HISS predicts that NbP₂ (niobium diphosphide) (No. 12) has a calculated Eg of 0.0 eV.
HSE06 predicts that NiCu₅ (No. 10) (remark: doubtful: it includes the strain energy of another functional's geometry) has an E_form of 0.1 eV/atom.
PBEsol gives W₃SiC (No. 63) a ΘD (elastic) of 350.4 K.
HSE06 gives Sr₂NiAu (No. 194) a cell volume per atom of 33 Å3/atom.
BEEF-vdW gives Ti6In2C (Fm-3m) a net magnetization of 0.3 μ_B/atom.
r2SCAN predicts that Ag2ScInS4 (P2221) has an E_form of -0.9 eV/atom.
HSE06 predicts that NbV₄Rh (No. 216) (+3% [001] uniaxial strain) has a calculated Eg of 0.0 eV.
HSE06 gives HgIn₄As₄Se (No. 160) a calculated min. direct gap of 0.275 eV.